First-principles data

Task: estimate the r2SCAN+rVV10 result for Mg1 Se1 (No. 223).
Answer: C11 68.8 GPa, C12 25.7 GPa and C44 5.0 GPa